Simulation summary

- antiperovskite Ni3ZnC, substitutional Ge on the C site, 1/8 substitution: DFT-PBEsol (remark: doubtful: the cell isn't fully relaxed) mean density of states in a window of roughly ±0.4 eV centred on EF 0.526 states/eV per atom
- Co12Al11CdSi6 (P31m): r2SCAN+rVV10 mean density of states in a window of roughly ±0.4 eV centred on EF 0.585 states/eV per atom